First-principles data

- SrNi$_2$RuGa$_4$ [R$\bar{3}$m, rhombohedral]: r2SCAN meta-GGA Ni–Ga nearest-neighbor distance 2.46 Å, Ru–Ga nearest-neighbor distance 2.55 Å, Sr–Ga nearest-neighbor distance 3.21 Å